## Sm$_{3}$Au$_{3}$Bi$_{4}$ (I$\bar{4}$3d, cubic)
r2SCAN+rVV10 results
bulk over shear modulus: 1.99
longitudinal sound speed: 3.35 km/s
transverse sound speed: 1.84 km/s
mean sound speed: 2.05 km/s
Debye temperature: 206 K
minimum lattice thermal conductivity: 0.45 W/(m K)

## V$_{2}$Rh$_{3}$Ir$_{3}$ (Pm, monoclinic)
r²SCAN results
calculated band gap with spin-orbit coupling: 0.00 eV

## titanium aluminum carbide 312 MAX phase
r²SCAN results
states at the Fermi level: 0.28 per eV per atom

## La6As2Te3Se (C2/m)
r2SCAN+rVV10 results
band centre from the Fermi level (filled shells, As 4p): -2.70 eV
electrons per atom (filled shells, Te 5s): 1.6
band centre from the Fermi level (filled shells, Te 5s): -12.01 eV
electrons per atom (filled shells, Te 5p): 4.4
band centre from the Fermi level (filled shells, Te 5p): -3.72 eV
electrons per atom (filled shells, Se 4p): 4.4